{"compound": "BaCo₆S₈", "space_group": "R-3, no. 148", "method": "r2SCAN", "quadrupole coupling size (Co) [MHz]": 31.8, "highest NQR line (Co) [MHz]": 6.75}
{"compound": "Ca₂Mg₂In₂N", "space_group": "I4₁/amd, no. 141", "method": "r2SCAN", "quadrupole coupling size (Mg) [MHz]": 12.4, "highest NQR line (Mg) [MHz]": 3.71, "field gradient Vzz (In) [×10²¹ V/m²]": -5.66, "field gradient's asymmetry (In)": 0.01, "quadrupole coupling size (In) [MHz]": 106, "highest NQR line (In) [MHz]": 17.6}
{"compound": "Ca₂IrZnN", "space_group": "P4/mmm, no. 123", "method": "r2SCAN", "quadrupole coupling size (Zn) [MHz]": 13.7, "highest NQR line (Zn) [MHz]": 4.11, "field gradient Vzz (N) [×10²¹ V/m²]": -3.11, "field gradient's asymmetry (N)": 0.00, "quadrupole coupling size (N) [MHz]": 1.54, "highest NQR line (N) [MHz]": 1.15}
{"compound": "Mn2IrGa", "space_group": "P4/mmm", "method": "r2SCAN", "quadrupole coupling size (Ga) [MHz]": 7.12, "highest NQR line (Ga) [MHz]": 3.56}